Computed values

Compound, System, Theory, Remark, C_Q (e²qQ/h) of ⁷¹Ga [MHz]
low-density a-InGaZnO4 model with ρ = 5.53 g·cm⁻³, "Ga atom (bonded to 4 O; 2.33 Å from the defect) at interstitial H (charge -1; as a hydroxyl; nearest metals Ga at 2.3 Å, Ga at 2.4 Å, Ga at 3.0 Å, Ga at 3.0 Å and Ga at 3.1 Å)", LAK on r²SCAN geometries, "such values missed their lab check; a learned potential made the glass; metals trap two of the electrons, and in HSE06 such forms are almost never as stable as charge +1; includes a lasting rearrangement of the glass", 21.8